[MACE-MPA-0+D3(BJ) (machine-learned potential)] Sr3NBi in P6_3/mmc: average volume per atom = 28.7 Å3/atom
[HSE06] Sc6Te3S2 in C2: average volume per atom = 23.1 Å3/atom
[r²SCAN] Co4Fe3Ge2 in P-3m1: average volume per atom = 11.6 Å3/atom
[PET-OMat-S (machine-learned potential)] AlGaSe3 in Cc: average volume per atom = 26.1 Å3/atom